β-SiBr4, -1.5% strain applied along the [001] axis; PET-MAD-S 1.6+D3(BJ) (machine-learned potential); E_strained − E_unstrained 0.254 meV atom⁻¹; σ (uniaxial, tension positive) -0.166 GPa
Li6MgCl8 in Fm-3m, No. 225, -0.75% equibiaxial strain in (110); PET-OMAD-S (machine-learned potential); E_strained − E_unstrained 0.374 meV atom⁻¹; average in-plane stress (σ_xx + σ_yy)/2 (tensile > 0) -0.466 GPa
C3Si in P-4m2, No. 115, +2% equibiaxial strain in (001); rSCAN; E_strained − E_unstrained 12.01 meV atom⁻¹; average in-plane stress (σ_xx + σ_yy)/2 (tensile > 0) 11.80 GPa
WMo6C7 in Cm, No. 8, -2% equibiaxial strain in (100); DFT-PBE (remark: doubtful); E_strained − E_unstrained 21.00 meV atom⁻¹
ordered Hf0.25Ti0.75Si2 in C222, No. 21, -2.4% equibiaxial strain in (001); DFT-PBE (remark: doubtful); E_strained − E_unstrained 24.11 meV atom⁻¹
BaTiO3 in Amm2, -1% biaxial strain in the (001) plane; PET-OMAD-S (machine-learned potential); E_strained − E_unstrained 2.729 meV atom⁻¹; average in-plane stress (σ_xx + σ_yy)/2 (tensile > 0) -3.497 GPa
Sr2CuO3 in Immm, No. 71, -1.5% strain applied along the [010] axis; SevenNet-0 (machine-learned potential); E_strained − E_unstrained 1.434 meV atom⁻¹; σ (uniaxial, tension positive) -2.062 GPa
Cd3S2Se in P2/m, -1.6% biaxial strain in the (001) plane; PET-MAD-S 1.6 (machine-learned potential); E_strained − E_unstrained 4.365 meV atom⁻¹; average in-plane stress (σ_xx + σ_yy)/2 (tensile > 0) -2.111 GPa
La2PdCuSb4 in P-4m2, No. 115, -3% equibiaxial strain in (001); PET-MAD-S 1.6 (machine-learned potential); E_strained − E_unstrained 13.66 meV atom⁻¹; average in-plane stress (σ_xx + σ_yy)/2 (tensile > 0) -2.878 GPa
ordered Mg0.5Cd0.5SnO3 in R3, No. 146, ε_biax = +1.5% in the (11-20) plane, all other strains zero; SevenNet-l3i5+D3(BJ) (machine-learned potential); E_strained − E_unstrained 5.071 meV atom⁻¹; average in-plane stress (σ_xx + σ_yy)/2 (tensile > 0) 4.247 GPa
ordered Sn0.375Si0.625 in C2/c, No. 15, -1.2% strain applied along the [100] axis; PET-OMat-S (machine-learned potential); E_strained − E_unstrained 1.232 meV atom⁻¹; σ (uniaxial, tension positive) -1.290 GPa
CuP2SbSe6 in P-31c, No. 163, +0.8% equibiaxial strain in (11-20); PBE+D3(BJ); E_strained − E_unstrained 0.421 meV atom⁻¹; average in-plane stress (σ_xx + σ_yy)/2 (tensile > 0) 0.390 GPa